According to r2SCAN meta-GGA, a neutral titanium vacancy (V_Ti) in tetragonal Ti₂Ta₅ (space group I4/mmm, No. 139) (Ta-rich environment, 35 atoms per supercell) (remark: doubtful: the cell's symmetry or starting geometry may have kept it from a lower structure) has a ΔEf of 1.33 eV.
At the PET-OMat-S (machine-learned potential) level, neutral hydrogen in an interstitial position (Hᵢ) in orthorhombic HfIr₆Ga₅ (space group Immm, No. 71) (24-atom cell, μi = μi(pure element)) shows a ΔEf of 0.80 eV.
According to r2SCAN meta-GGA, a neutral H vacancy (site 1 of 2) in Li2H4O2BrI (space group Pmm2) (40-atom cell, from the pure elements) (remark: doubtful: the cell isn't fully relaxed) has a ΔEf of 2.26 eV.
According to r2SCAN meta-GGA, a neutral indium vacancy (V_In) (site 1 of 2) in rhombohedral RbScIn₂Cl₆ (space group R3, No. 146) (30-atom cell, μi = μi(pure element)) (remark: doubtful: it includes the strain energy of another functional's geometry) has a ΔEf of 0.47 eV.
According to DFT (PBEsol), a neutral nickel antisite on the chromium site (Ni_Cr) in tetragonal Cr₂Ir₉Ni (space group P4/mmm, No. 123) (48-atom cell, μi = μi(pure element)) has a ΔEf of 1.17 eV.
According to r2SCAN+D3(BJ)-ATM, a neutral molybdenum antisite on the palladium site (Mo_Pd) in orthorhombic Hf₃Mo₂Pd (space group Cmmm, No. 65) (24-atom cell, μi = μi(pure element)) has a ΔEf of 1.96 eV.
At the r2SCAN meta-GGA level, a neutral indium vacancy (V_In) in hexagonal Mg₃Rh₂PdIn₃ (space group P6̄2m, No. 189) (27-atom cell, μi = μi(pure element)) shows a ΔEf of 1.86 eV.
At the DFT (PBEsol) level, a neutral chlorine vacancy (V_Cl) in cubic CuH₃NCl (space group I2₁3, No. 199) (48-atom cell, μi = μi(pure element)) shows a ΔEf of 3.90 eV.
According to PET-OMAD-S (machine-learned potential), a neutral Hf-on-Mg antisite (site 1 of 3) in Mg5HfAu6 (space group P-1) (24-atom cell, from the pure elements) has a ΔEf of 0.33 eV.
According to PET-OMat-S (machine-learned potential), a neutral manganese vacancy (V_Mn) in cubic rubidium manganese trichloride (40-atom cell, μi = μi(pure element)) has a ΔEf of 1.16 eV.
At the DFT-LDA level, a neutral tellurium vacancy (V_Te) (site 2 of 7) in rhombohedral CdHg₃Zn₃Te₇ (space group R3m, No. 160) (42-atom cell, μi = μi(pure element)) (remark: doubtful: it includes the strain energy of another functional's geometry) shows a ΔEf of 2.30 eV.
According to DFT-LDA, a neutral cadmium antisite on the magnesium site (Cd_Mg) (site 1 of 2) in monoclinic Mg₂Cd₂Se₃Te (space group Cm, No. 8) (32-atom cell, μi = μi(pure element)) (remark: doubtful: it includes the strain energy of another functional's geometry) has a ΔEf of 1.35 eV.
At the MS1 level, a neutral mercury vacancy (V_Hg) in tetragonal CsNaHgTe₂ (space group I4̄m2, No. 119) (45-atom cell, μi = μi(pure element)) (remark: doubtful: it includes the strain energy of another functional's geometry) shows a ΔEf of 1.98 eV.
According to vdW-DF2, a neutral Fe-on-Co antisite in BaFeCoP2 (space group I-4m2) (25-atom cell, from the pure elements) has a ΔEf of -0.01 eV.
At the r2SCAN meta-GGA level, a neutral chlorine vacancy (V_Cl) in cubic Rb₂LiLuCl₆ (space group Fm3̄m, No. 225) (40-atom cell, μi = μi(pure element)) (remark: doubtful: it includes the strain energy of another functional's geometry) shows a ΔEf of 4.77 eV.
According to DFT (PBEsol), a neutral sulfur vacancy (V_S) in trigonal Be₂Zn₄SSe₅ (space group P3m1, No. 156) (48-atom cell, μi = μi(pure element)) has a ΔEf of 3.99 eV.